Computed values

compound; symmetry; case; method; remark; result
clean Ir(111) surface; -; "C atom (in CH3Ga; bonded to 3 H and Ga) of reacted GaMe3 (split into CH3Ga (on Ir) and 2 × CH3 (on Ir)), 0.98 nm⁻² coverage"; PBEsol ΔSCF on r²SCAN+rVV10 geometries; "its lab check passed, but had no case like this; other products may be lower"; C 1s core-level binding energy (CLBE, Fermi-level reference, aligned to one measured peak) 283.63 eV
(100) HfF4 with one additional HfF4 unit; -; reaction Hf(hfac)2* + 2 F* → HfF2(hfac)2(g) at the added Hf atom (originally bonded to 6 F), 1.52 nm² surface cell; rev-vdW-DF2//r²SCAN+rVV10; not checked against measurements; energy change on desorption of the etch product 1.99 eV
gaseous AlH2(CF3); -; name: dihydrido(trifluoromethyl)aluminium; binary-encounter-Bethe (BEB) theory on Hartree-Fock orbitals with an ωB97M-V threshold; not checked against measurements; "peak total electron-impact ionisation cross-section 7.83 Å²; incident electron energy at maximum ionization cross section 92 eV"
cobalt silicide CoSi; P2_13, cubic; silicon self-interstitial, in an interstitial hole (non-split), lowest formation energy among the sites found; r2SCAN meta-GGA; -; defect relaxation volume (128-site supercell) 19.7 Å3
H-passivated Si(100)-2×1 with each dimer atom bonded to one H; -; "MoCl5 adsorbed on a full inhibitor layer of butylphosphonic acid (bound by BuPO3H2 + H* → PC4H10O3* + H2; 5.1 per nm²), less one molecule per cell,, 1.18 nm² supercell"; r²SCAN+rVV10; -; "closest Cl···H contact, Cl of the molecule to H of an inhibitor 2.59 angstrom; elevation of the precursor's Mo above the highest non-hydrogen atom of the undisturbed layer 1.0 angstrom"
clean W(110) surface; -; "reaction Hf(OtBu)4 → C16H35HfO4* + H* (by C-H scission; Hf(OtBu)4 = tetrakis(tert-butoxo)hafnium) at a full inhibitor layer of butanal (bound by butanal → C4H7O* + ½ H2; 4.0 per nm²), 1.48 nm² supercell, gas pressure 10 Pa"; transition-state theory on rev-vdW-DF2//r²SCAN+rVV10; "not checked against measurements; assumes that the H is carried off; with estimated vibrations"; "log10 of the net turnover frequency in s⁻¹ at 150 °C, neglecting competing reactions -29.7; log10 of the net turnover frequency in s⁻¹ at 250 °C, neglecting competing reactions -25.4; log10 of the net turnover frequency in s⁻¹ at 350 °C, neglecting competing reactions -22.5"
Ni at the symmetric [1-210] tilt grain boundary with (10-11) boundary plane in hcp Ru; -; 0.66 nm² per solute atom; r2SCAN meta-GGA; this method missed its lab check; ΔE_seg for the most stable segregation site, bulk Ru substitutional reference (negative = attractive) -0.48 eV
monoclinic Ga2O3; -; substitutional arsenic impurity at the oxygen site, 3-fold Ga-coordinated O site, mean distance 1.87 Å, total magnetic moment 0 μB for q = +1 and 1 μB for q = 0, metastable configuration for q = 0; r2SCAN meta-GGA; "one charge is never the lowest (negative U); the host also self-traps holes; such energies were too low in their lab check"; classical (Franck-Condon) emission energy for radiative hole capture at charge 0 1.13 eV
Si2N2O; -; O recoil, sinoite-type, a > b > c, coordinated by 2 Si, 200-atom cell, T = 0 K, initial velocity ~3° from directly away from one bonded atom, 29° from a bond vector toward a neighbor, 99° to c, aimed to miss the N atom 2.7 Å ahead by 0.5 Å; r²SCAN molecular dynamics; -; "max. PKA displacement (E_PKA = 11.9 eV) 1.28 angstrom; max. PKA displacement (E_PKA = 14.3 eV) 1.50 angstrom; max. PKA displacement (E_PKA = 17.2 eV) 1.82 angstrom; max. PKA displacement (E_PKA = 18.8 eV) 2.13 angstrom; max. PKA displacement (E_PKA = 20.6 eV) 3.23 angstrom"
amorphous Al2O3 with 7.2 OH per nm²; -; "surface O atom (bonded to H and 2 Al, and to Hf of the adsorbate; donating an H bond to O; 1.4 Å below the adsorbate-free surface's top heavy atom) beside intact adsorbed HfCl4, coverage 0.90 per nm²"; r²SCAN ΔSCF on r²SCAN+rVV10 geometries; "its lab check passed, but had no case like this; one small patch, and a learned potential made the glass; the surface is metastable, as it has a lower form; a bond of the surface opens"; "O 1s binding energy (referenced to the vacuum level of the adsorbate-free surface, calibrated to one measured line) 537.38 eV; O 1s CLS relative to the substrate component 1.35 eV; O 1s BE shift from the substrate line (initial-state part only) 1.13 eV; O 1s final-state shift vs. the substrate line 0.22 eV"
antipolar Pbca-ZrO2 with 6.25% of the host cations replaced by germanium; -; lattice-matched to the polar phase's (001) plane under -2% biaxial strain, own minimum-energy orientation, cation disorder from a single Zr30Ge2O64 SQS; DFT (PBEsol); not checked against measurements; "short lattice constant of the pseudocubic cell 4.932 angstrom; intermediate pseudocubic lattice constant 5.106 angstrom; max(a_pc, b_pc, c_pc) 5.173 angstrom"
C16 Zr2Ni; -; r2SCAN lattice parameters and atomic positions; LAK; -; Fermi velocity averaged over the Fermi surface 2.92 ×10⁵ m/s
the reaction SiCl2I2* → SiClI2* + Cl* on Si-terminated C49-TiSi2(021) (axes a < c < b); -; -; harmonic transition-state theory on RPBE//rev-vdW-DF2; "a lower path, on which other bonds change too, may exist; the reactant is unbound in this method, so this means little"; "log₁₀ of the forward rate constant k_f (s⁻¹) at 200 °C 5.1; log₁₀ of the forward rate constant k_f (s⁻¹) at 300 °C 6.3; log₁₀ of the forward rate constant k_f (s⁻¹) at 400 °C 7.2"
parallel-plate capacitor of wurtzite-type AlN(0001) with both Rh(111) plates grounded; -; 8-cation-layer film, fcc Rh electrodes strained to the film's lattice, monodomain, sharp interfaces; r²SCAN+rVV10; not checked against measurements; through-thickness electric field in the film (positive along P, negative against it) -0.5 MV/cm
reaction IrSi(s) + SiHCl3(g) → 1/4 Ir4Si5(s) + 3/4 SiCl4(g) + 1/2 H2(g); -; -; RPBE//rev-vdW-DF2; not checked against measurements; "ΔE_elec of reaction -0.05 eV; Gibbs free energy change at 200 °C for gaseous reactants and products each at 1 bar -0.10 eV; Gibbs free energy change at 300 °C for gaseous reactants and products each at 1 bar -0.10 eV; Gibbs free energy change at 400 °C for gaseous reactants and products each at 1 bar -0.11 eV"
β-Si3N4; P63/m; As on N's site, on the N site with 3 Si neighbours at a mean 1.74 Å, net spin 0 μB at charge -2 and 1 μB at charge -3; HISS; "it has rearranged away from the named sites; one charge is never the lowest (negative U)"; "mass-weighted displacement ΔQ between charge states -2 and -3 3.63 amu^½ Å; largest atomic displacement between the -2 and -3 charge states 0.32 angstrom"
gallium nitride GaN; P6_3mc, hexagonal; Fe solute atom at an Ga lattice site near the I1 SF on (0001), q = 0; r2SCAN meta-GGA; -; "Bader charge on Fe at the site closest to the fault plane 1.54 e; nearest-neighbor distance of Fe on the site nearest the fault plane 1.965 angstrom; iron Bader net charge away from the fault (bulk-like site) 1.54 e; distance between Fe and its closest neighboring atom, far from the fault 1.966 angstrom; defect relaxation volume away from the fault, in the bulk-like region 0.9 Å3"
CrB-type YSi; Cmcm; r2SCAN structure, axes c < a < b; HSE06 hybrid DFT; -; "Sharvin conductance per unit area through the (001) plane 0.695 ×10¹⁵ S/m²; Sharvin conductance per unit area through the (100) plane 0.194 ×10¹⁵ S/m²; Sharvin conductance per unit area through the (010) plane 0.280 ×10¹⁵ S/m²; Sharvin conductance per unit area through the (110) plane 0.212 ×10¹⁵ S/m²; Sharvin conductance per unit area through the (101) plane 0.536 ×10¹⁵ S/m²; Sharvin conductance per unit area through the (011) plane 0.658 ×10¹⁵ S/m²"
La2O3 (0001) (hexagonal, hydroxylated, 10.0 OH/nm²); -; "reaction O-Hf(C5H5)(NMe2)2* + H2O → O-Hf(C5H5)(NMe2)(OH)* + HNMe2 (co-reactant's ligand exchange; following O-H* + HfCp(NMe2)3 → O-Hf(C5H5)(NMe2)2* + HNMe2; the grafted Hf is bonded to one O and one OH of the surface), 1.20 nm² surface cell"; rev-vdW-DF2//r²SCAN+rVV10; "r2SCAN+rVV10 missed its lab check on barriers; includes a rearrangement after desorption; the barrier may be largely the molecule's release from another site"; maximum uphill energy along the full pathway through desorption, from any state to any later one 0.22 eV
MoSi2(10-11) surface reaction MoO2I2* → MoOI2* + O* (hexagonal crystal structure, Si-terminated slab); -; -; RPBE//rev-vdW-DF2; this method puts whole depositions too far uphill; reaction energy with each species adsorbed separately -0.64 eV
a-InGaZnO4 (cooling rate 3 K/ps); -; "O atom (neighbours Ga at 1.89 Å (which has 4 O), Ga at 1.94 Å (4 O), Zn at 2.05 Å (4 O), Zn at 2.12 Å (4 O); 1.91 Å from the defect) at an O vacancy (charge +1; the missing O was bonded to 1 In, 1 Ga and 1 Zn; nearest metals Ga at 1.6 Å, Zn at 1.8 Å, In at 2.0 Å, Zn at 3.4 Å and In at 3.4 Å)"; r2SCAN meta-GGA; "not checked against measurements; a learned potential made the glass; this form is never the stable one in HSE06"; "contact hyperfine parameter for O-17 -112 MHz; smallest-magnitude principal component of the oxygen-17 hyperfine interaction -100 MHz; intermediate-magnitude principal value of the ¹⁷O hyperfine tensor -101 MHz; principal value of A(¹⁷O) with the largest magnitude -135 MHz"
a-InGaZnO (In:Ga:Zn = 2:1:2); -; "Ga atom (with a share of the trapped electrons; neighbours O at 1.90, 1.93, 1.93 and 2.11 Å; nearest metal Zn at 2.52 Å; 1.67 Å from the defect) at an O vacancy (charge 0; the missing O was bonded to 1 In, 1 Ga and 2 Zn; nearest metals Zn at 1.5 Å, Ga at 1.7 Å, In at 1.9 Å, Zn at 2.6 Å and Zn at 3.6 Å)"; r2SCAN meta-GGA; "not checked against measurements; a learned potential made the glass; with the core hole its sign may differ"; "Ga 1s binding energy shift in the initial-state approximation, relative to the Ga mean in the pristine film 0.29 eV; defect-induced initial-state shift in the Ga 1s binding energy of the same atom 0.36 eV"
aqueous conversion of [Cu(C3H4N2)2]⁺ (linear, singlet, ligand bound by 2 ring N, protonated at ring N ×2) to [Cu(C3H4N2)2(H2O)]⁺ (T-shaped, singlet, ligand bound by 2 ring N, protonated at ring N ×2); -; "balanced by liquid water; ligand, in any protonation state: imidazole"; r²SCAN-D4/SMD//B3LYP-D4 with no outer waters; not checked against measurements; ΔG° at 25 °C 7.4 kJ/mol
bare TiN(100); -; reaction HfCl4 → HfCl3* + Cl*, 1.16 nm² cell; optB88-vdW//r²SCAN+rVV10; r2SCAN+rVV10 missed its lab check on barriers; "activation barrier from the adsorbed state 1.51 eV; apparent activation energy relative to the separated reactants -1.84 eV"
electron-impact ion-pair formation from gas-phase CHClBrI giving CHClBr⁺ and I⁻; -; -; ωB97M-V//ωB97X-D3(BJ); not checked against measurements; 0 K thermochemical limit for the reaction 7.02 eV
amorphous Hf2Si2O5N2 network; -; reaction Si-N + HF → Si-F + H-N of one molecule with one Si-N bond, typical-bond average, N = 2; rev-vdW-DF2 on r²SCAN+rVV10 geometries; "the same calculation in r2SCAN+rVV10 missed its lab check on reaction energies; a learned potential made the glass; the search is unsure in glasses with a metal; many such bonds gave no path; at some sites the attacked bond doesn't fully break"; energy change on reaction, starting from the free gas and the gas-free glass (negative when favoured) -0.28 eV
Al2O3/Al0.25Ga0.75N(0001) stack; -; "O atom (bonded to 3 Al at 1.80 to 1.89 Å; 2.6 Å from the defect's centre; 1.2 Å into the amorphous Al2O3 from the interface at the N face (000-1) of Al0.25Ga0.75N) at an O vacancy (charge +2; 2.9 Å into the amorphous Al2O3 from the interface at the N face (000-1) of Al0.25Ga0.75N) in a stack"; HSE06 hybrid DFT; "one small model of the interface; the glass has partly ordered; includes a wider rearrangement of the stack; atoms move off their sites"; O IAO charge (ground state) -0.88 e
regular In-O bond near the a-Al2O3/a-InGaZnO4 interface; -; 3.3 Å into the amorphous InGaZnO4 from interface 2, total charge 0, reaction: In-O + HF → In-F + H-O; HSE06 hybrid DFT; "one path at one site in one model; a higher saddle may be missing; more than one step, with one saddle converged; not checked against measurements"; reverse barrier 0.75 eV
Co; P63/mmc; interstitial H, ferromagnetic, most stable site, H next to 6 Co, H taken from H2 gas; RPBE; -; "heat of solution without zero-point correction 0.22 eV; ZPE-corrected solution energy 0.25 eV"
bare W(110) vs. methylated a-SiO2 as a SiOCH model (2.8 nm⁻² Si-CH3, 1.4 nm⁻² OH); -; "initial uptake of tetrakis(dimethylamido)hafnium after the inhibitor (dimethylamino)trimethylsilane (100 Pa; a layer with a one-molecule gap in each cell wherever it stays, which leaves SiOCH with none), precursor partial pressure 10 Pa"; transition-state theory on optB88-vdW//r²SCAN+rVV10 (no better than guessing on published processes); "r2SCAN+rVV10 missed its lab check on sticking probabilities; first steps on ideal surfaces, not a film's selectivity; one patch of a glass that a learned potential made; the slab may have a lower form; this approach missed its lab check on selectivity; uptake on SiOCH may be too high; uptake on W(110) may be too high"; "base-10 logarithm of the uptake rate on W(110) relative to SiOCH at 150 °C 0.0; base-10 logarithm of the uptake rate on W(110) relative to SiOCH at 250 °C 0.0; base-10 logarithm of the uptake rate on W(110) relative to SiOCH at 350 °C 0.0"
a-InGaZnO (In:Ga:Zn = 2:1:1); -; "Zn atom (bonded to 4 O; 2.83 Å from the defect) at interstitial H (charge -1; as H on metal; nearest metals Zn at 1.6 Å, In at 2.1 Å, Ga at 2.7 Å, Zn at 2.8 Å and In at 3.2 Å)"; r2SCAN meta-GGA; "such values missed their lab check; a learned potential made the glass; usually not the lowest form at this charge; the sign means little, as η is near 1"; "C_Q(⁶⁷Zn) -10.5 MHz; electric field gradient asymmetry parameter 0.92"
water attack on Ge(OH)3-F with Ge–F bond rupture in aqueous media; -; associative reaction in pure water with 3 more waters included explicitly; PBE0-D3(BJ)/SMD//B3LYP-D4; this method missed its lab check; "Δ‡G at 25 °C (greatest increase from the reactants or any preceding local minimum) 36.9 kJ/mol; log10 of the Eyring rate constant per bond (s⁻¹) in pure water at 25 °C 6.3"